Simulation summary

| Crystal | Symmetry | Method | Remark | Result |
|---|---|---|---|---|
| tetragonal LaIn(AsO4)2 | I-4 | r²SCAN | - | highest LO frequency of the IR-active modes 868 cm^-1 |
| orthorhombic Na2ZnGe | Cmcm | r2SCAN with spin–orbit coupling | The undoped crystal's own electrons and holes change the coefficient by 10 μV/K or more up to 10²⁰ per cm³ at 300 K, up to 10²⁰ at 600 K and up to 10²⁰ at 900 K, and the second set's often at heavier doping and lower temperature too. Those values, of which some even have their sign reversed, hang on the overlap, and on giving electrons and holes the same relaxation time. r2SCAN can close a real gap. HSE06 gives these bands no gap | σcc/τ at zero doping and T = 300 K 18 ×10¹⁸ per Ω m s; σcc/τ at zero doping and T = 600 K 25 ×10¹⁸ per Ω m s; σcc/τ at zero doping and T = 900 K 34 ×10¹⁸ per Ω m s |
| orthorhombic Sr2FeGe2O7 | P21212 | r2SCAN+U | - | max. phonon frequency 859 cm^-1; frequency of the uppermost LO branch as q → 0 859 cm^-1 |
| Ba2LaAuO6 | Fm-3m | r²SCAN | has imaginary modes | electronic contribution to the dielectric constant 5.51; index of refraction (n) 2.35; refractive index anisotropy (Δn) 0.000; sub-gap reflectivity R 0.162; electronic polarizability 22.8 Å³ per formula unit; highest LO frequency of the IR-active modes 705 cm^-1 |
| orthorhombic Ba(XeF2)5(AsF6)2 | Fmmm | r²SCAN | - | distance between the nearest arsenic and fluorine atoms 1.73 Å; distance between the nearest xenon and fluorine atoms 2.01 Å; distance between the nearest barium and fluorine atoms 2.73 Å |
| Cu2FeSnS4 | I-42m | r2SCAN and PBEsol+U | - | low-frequency dielectric constant 13 |
| rhombohedral Ca2Hf7O16 | R-3 | r²SCAN | - | one-dimensional rms displacement of Ca atoms at 0 K 0.049 Å; one-dimensional rms displacement of Hf atoms at 0 K 0.027 Å; one-dimensional rms displacement of O atoms at 0 K 0.054 Å |
| C7H7MgNO6 | C2/c | r2SCAN and r2SCAN+rVV10 | - | highest LO frequency of the IR-active modes 3435 cm^-1 |